Simulation summary

When Y6Sc2Mg (P4_2/mnm, no. 136) is calculated with r2SCAN, the magnetic moment per atom is 0.12 μ_B/atom.
When In2SnSe4 (P-42m, no. 111) is calculated with r2SCAN+rVV10, the mean Bader charge on indium atoms is 1.12 e, the mean Bader charge on tin atoms is 0.92 e and the mean Bader charge on selenium atoms is -0.79 e.
When Ba3Pd4Bi2 (C2/m, no. 12) is calculated with r2SCAN+rVV10, the atomic volume is 27.7 Å^3/atom.
We ran r2SCAN+rVV10 on CaLa5Sb6 (C2/m, no. 12) and found that its minimum lanthanum–antimony bond distance d_min is 3.25 Å and its minimum calcium–antimony bond distance d_min is 3.26 Å.
We ran r2SCAN with spin–orbit coupling on rhombohedral cadmium metastannate and found that its energy separation of the spin-split valence bands is 0.00 meV, its k-linear spin-splitting coefficient of the valence band is 0.00 eV Å, its CB spin splitting is 0.00 meV and its spin-splitting coefficient α for conduction electrons is 0.00 eV Å.
We ran r2SCAN on HfCuAl (Imma, no. 74) and found that its elastic shear modulus is 85.0 GPa, its Young's modulus of elasticity is 211 GPa, its Poisson's coefficient ν is 0.24, its density ρ is 9.43 g/cm^3, its incompressibility K is 136 GPa and its universal elastic anisotropy index is 0.02.
We ran r2SCAN+U on K3Tl3NiF8 (R-3m, no. 166) and found that its DOS effective mass md* of the conduction band is 2.2 m₀, its electron effective density of states (Nc) at 300 K is 8e+19 cm^-3, its spacing of the two lowest conduction bands in the spin channel of the CBM is 0.68 eV, its absolute energy difference between the majority- and minority-spin conduction band edges is 0.09 eV, its mh is 5.1 m₀ and its hole DOS effective mass is 5.7 m₀.
We ran r2SCAN on 151Eu Mössbauer spectroscopy of Eu2Pb (Pnma, no. 62) and found that its site-averaged isomer shift δIS (rel. to EuF3) is -9.0 mm/s.